Simulation summary

crystal; system; theory; Wiberg bond order from Fe to the ligand's C; lowest Wiberg bond order from Fe to water; highest Wiberg bond order from Fe to water
[Fe(CN)(H2O)5]²⁺ dissolved in water; "octahedral, sextet, ligand bound by 1 C; ligand, in any protonation state: cyanide"; ωB97M-V/SMD//B3LYP-D4 with no outer waters; 0.43; 0.20; 0.25